Computed values

Crystal  Symmetry  System  Theory  Surface formation energy [J/m^2]
AcTe2  P21/c  (112) surface  r²SCAN+rVV10  0.61